First-principles data

InAlO3 (R3c), (0001) biaxial strain, ε = +2.25% | DFT-PBE | volume: 10.9 Å³ per atom
Mg3Zn2O5 (R-3m), -1.5% uniaxial strain along [0001] | rigid-ion Morse (force field) | volume: 9.3 Å³ per atom